DFT results

r2SCAN+rVV10 predicts that Nb<sub>3</sub>Se<sub>2</sub> (niobium selenide) (space group I4/mmm) has a volumetric mass density of 7.42 g/cm^3, a decomposition energy (negative if stable) of 22 meV atom⁻¹, a cohesive energy (E<sub>coh</sub>) of 5.87 eV/atom and a total DOS at the Fermi energy of 0.37 per eV per atom.
r2SCAN+U gives Bi<sub>4</sub>V<sub>2</sub>O<sub>11</sub> (bismuth vanadium oxide) (space group P2<sub>1</sub>/c) a volumetric mass density of 7.53 g/cm^3 and a decomposition energy (negative if stable) of -4 meV atom⁻¹.
r2SCAN gives LaRh<sub>3</sub>Si<sub>2</sub> (lanthanum rhodium silicide) (space group Imma) a volumetric mass density of 8.49 g/cm^3, a decomposition energy (negative if stable) of -56 meV atom⁻¹, a cohesive energy (E<sub>coh</sub>) of 6.04 eV/atom and a total DOS at the Fermi energy of 0.16 per eV per atom.
r2SCAN+U predicts that Ti<sub>3</sub>MnCu<sub>4</sub>Nd<sub>4</sub>Ba<sub>4</sub>O<sub>22</sub> (space group P4mm) has a volumetric mass density of 6.68 g/cm^3 and a decomposition energy (negative if stable) of 0 meV atom⁻¹.
r2SCAN predicts that ThRu<sub>2</sub>B<sub>2</sub> (thorium ruthenium boride) (space group Fddd) has a volumetric mass density of 10.19 g/cm^3, a decomposition energy (negative if stable) of -51 meV atom⁻¹, a cohesive energy (E<sub>coh</sub>) of 6.82 eV/atom and a total DOS at the Fermi energy of 0.28 per eV per atom.
r2SCAN+rVV10 gives ZnSiAsP (space group I2<sub>1</sub>2<sub>1</sub>2<sub>1</sub>) a volumetric mass density of 4.14 g/cm^3, a decomposition energy (negative if stable) of 8 meV atom⁻¹ and a cohesive energy (E<sub>coh</sub>) of 3.60 eV/atom.
PBEsol predicts that Y2GaAs (space group Cmcm) has a volumetric mass density of 5.65 g/cm^3, a decomposition energy (negative if stable) of 11 meV atom⁻¹ and a total DOS at the Fermi energy of 0.49 per eV per atom.
PBEsol predicts that Nb3Ni3C (space group Fd-3m) has a volumetric mass density of 8.74 g/cm^3, a decomposition energy (negative if stable) of 74 meV atom⁻¹ and a total DOS at the Fermi energy of 1.33 per eV per atom.
r2SCAN predicts that LaIrSn (space group P-62m) has a volumetric mass density of 10.80 g/cm^3, a decomposition energy (negative if stable) of -57 meV atom⁻¹, a cohesive energy (E<sub>coh</sub>) of 5.66 eV/atom and a total DOS at the Fermi energy of 0.70 per eV per atom.
r2SCAN predicts that Ba<sub>2</sub>CoH<sub>6</sub> (barium cobalt hydride) (space group Fm-3m) has a volumetric mass density of 4.66 g/cm^3, a decomposition energy (negative if stable) of -27 meV atom⁻¹, a cohesive energy (E<sub>coh</sub>) of 3.09 eV/atom and a total DOS at the Fermi energy of 0.14 per eV per atom.
r2SCAN+U gives HfVO<sub>4</sub> (hafnium vanadium oxide) (space group P2/c) a volumetric mass density of 7.90 g/cm^3 and a decomposition energy (negative if stable) of 13 meV atom⁻¹.
r2SCAN gives V<sub>2</sub>GeC (space group P6<sub>3</sub>/mmc) (spin-restricted) a volumetric mass density of 6.60 g/cm^3, a cohesive energy (E<sub>coh</sub>) of 5.75 eV/atom and a total DOS at the Fermi energy of 0.621 per eV per atom. Experiment gives V2GeC (P63/mmc) a density of 6.5 g/cm³.